Simulation summary

crystal & space group & system & functional & remark & result \\
\hline
tantalum heminitride & P$\bar{3}$1m & Li interstitial & RPBE on r2SCAN geometries & not checked against measurements & dissolution energy of Li, referenced to bulk Li 4.10 eV \\
zirconium(III) nitride & Fm$\bar{3}$m & Zr-site Ti, rich limits from the elemental reference phases or the onset of spontaneous vacancy formation, neglecting secondary compound phases & optB86b-vdW on r2SCAN geometries & not checked against measurements & dissolution energy of Ti from bulk Ti (Zr-rich) 0.04 eV; dissolution energy of Ti from bulk Ti (N-rich) -2.78 eV \\
hafnium diboride & P6/mmm & Hf-site Ru & PBEsol on r2SCAN geometries & not checked against measurements; may not be converged with the cell's size & dissolution energy of Ru with elemental bulk Ru and Hf as reference states 4.56 eV \\
an extra Al atom in amorphous Al3O3N & - & charge +1, Fermi level at mid-gap, mean over cells' lowest sites & PBEsol on r2SCAN geometries & not checked against measurements; a learned potential made the glass & E$_{sol}$ (ref. bulk Al) 0.07 eV; dissolution energy with respect to a free Al atom -3.74 eV \\
NiSi & Pnma & interstitial Ru & r2SCAN & not checked against measurements; it pushes an atom of Ni off its site & dissolution energy of Ru, referenced to bulk Ru 0.58 eV \\
molybdenum mononitride & Pnma & N-site Co, rich limits from the elemental reference phases or the onset of spontaneous vacancy formation, neglecting secondary compound phases & r2SCAN & not checked against measurements; the perfect host can distort, which makes this less sure & dissolution energy of Co from bulk Co (Mo-rich) 3.76 eV; dissolution energy of Co from bulk Co (N-rich) 4.79 eV \\
zirconium(IV) carbide & Fm$\bar{3}$m & hydrogen trapped by the carbon vacancy, H adjacent to 6 Zr, relative to the defect-free crystal and gas-phase H$_{2}$, pure C as reservoir for the removed C & PBEsol on rescaled r2SCAN geometries & not checked against measurements & dissolution energy neglecting zero-point vibrations -0.16 eV; energy of dissolution (r2SCAN ZPVE included) -0.15 eV \\
amorphous Al$_{2}$SiO$_{5}$ network & - & one Ar atom, most favorable site in one cell, center to nearest glass atom 2.46 Å before insertion, shortest contact after insertion 2.73 Å for Ar–O & PBE0-D3(BJ) on r2SCAN+rVV10 geometries & not checked against measurements; a learned potential made the glass & solution energy E$_{sol}$ (gas-phase reference, negative = bound) 0.34 eV \\
added molybdenum atom in amorphous silicon oxycarbide with 9% C and no H & - & +3 charge state, Fermi level at the middle of the gap, averaged over supercells using the most stable site in each & PBEsol on r2SCAN geometries & not checked against measurements; the glass is a bond-switching model & E$_{sol}$ (ref. bulk Mo) 8.08 eV; dissolution energy with respect to a free Mo atom 0.96 eV \\
copper dialuminide & I4/mcm & Cu-site Ga, rich limits from the elemental reference phases or the onset of spontaneous vacancy formation, neglecting secondary compound phases & RPBE on r2SCAN geometries & not checked against measurements & dissolution energy of Ga from bulk Ga (Cu-rich) 0.68 eV; dissolution energy of Ga from bulk Ga (Al-rich) 0.23 eV \\
single Mg impurity atom in glassy SiOₓ with x = 1.5 & - & +1 charge state, Fermi level at the middle of the gap, averaged over supercells using the most stable site in each & PBEsol on r2SCAN geometries & not checked against measurements; the glass is a bond-switching model; the glass settled further in some cells & E$_{sol}$ (ref. bulk Mg) 1.17 eV; dissolution energy with respect to a free Mg atom -0.54 eV \\
TiSi2 & Fddd & Fe on Ti's site & PBEsol on r2SCAN geometries & not checked against measurements & dissolution energy of Fe with elemental bulk Fe and Ti as reference states 1.37 eV \\
TaC & Fm-3m & interstitial Co & RPBE on r2SCAN geometries & not checked against measurements & dissolution energy of Co, referenced to bulk Co 4.57 eV \\
TiAlN2 & I41/amd & O trapped at a vacancy of Ti, O next to 1 N and 1 Al, one Al atom moved from its own site to a site of Ti, host N displaced off the lattice sites, including the vacancy's formation, O taken from O2 gas, removed Ti referred to the pure element & RPBE on rescaled r2SCAN geometries & not checked against measurements; a site further from the vacancy may bind it more & dissolution energy neglecting zero-point vibrations 3.00 eV; energy of dissolution (r2SCAN ZPVE included) 3.05 eV \\
single interstitial Pt atom in a-Pd$_{78}$Cu$_{6}$Si$_{16}$ & - & starting positions at the largest voids, after relaxation, mean over sites & PBEsol on r2SCAN geometries & not checked against measurements; a learned potential made the glass & E$_{sol}$ (ref. bulk Pt) 0.34 eV \\
Al interstitial in amorphous SiOCN with an H content of 11% & - & +2 charge state, Fermi level at the middle of the gap, averaged over supercells using the most stable site in each & HSE06 on r2SCAN geometries & not checked against measurements; the glass is a bond-switching model; charge or spin leaves the guest in some cells & dissolution energy with respect to a free Al atom -0.78 eV \\